DFT results

Within r²SCAN, V2Si in Pnma (ISPIN = 1) is found to have a bulk modulus B of 199 GPa. Within HSE06, Sr3SO6 in R-3 is found to have a computed band gap of 5.72 eV. Mn2O(PO4) in C2/c was studied in r2SCAN+U, where its magnetic moment per atom equals 0.00 Bohr magnetons per atom. a ZrNiIr(013) slab in Imma (ISPIN = 1) was studied in r²SCAN, where its E_surf equals 2.26 J/m2. Within r2SCAN+rVV10, ordered CdTe0.5S0.5 in Pna2_1 is found to have a bulk modulus B of 52 GPa. Within the study of doping limits (r2SCAN, against HSE06's band edges), Sc4In2O9 in P-3c1 is found to have a p-type dopability limit above the valence band edge of 0.89 eV and an n-type Fermi-level pinning position below the conduction band edge of 0.86 eV. Zn3WO6 in R3 was studied in r2SCAN+rVV10, where its cell volume per atom equals 10.6 Å^3/atom. Within r²SCAN, a W2AlC(10-12) slab in P6_3/mmc is found to have a work function of 4.25 eV. Within r²SCAN, CaLa2CoO6 in P2_1/c is found to have a calculated density of 6.14 g cm⁻³ and a crystal binding energy relative to isolated atoms of 5.99 eV per atom. Zr5Sb3N in P6_3/mcm was studied in RPBE, where its ΔE_H (RPBE) equals -0.884 eV. Within r2SCAN+rVV10, a Ca10Pb3Bi3(11-22) slab in P-62m is found to have an E_surf of 0.76 J/m2. Within r²SCAN, orthorhombic CdSnO3 is found to have a magnetic moment per atom of 0.00 Bohr magnetons per atom.